PBEsol run on Co9WTa2, (0001) surface slab, about 12 Å thick ({111} on the underlying cubic axes), with Ir for the outermost Co finished: work function = 5.23 eV
LDA run on AlNiPdRh (F-43m, no. 216), neutral Pd(Al), 32-atom cell, from the pure elements finished: formation energy = 2.91 eV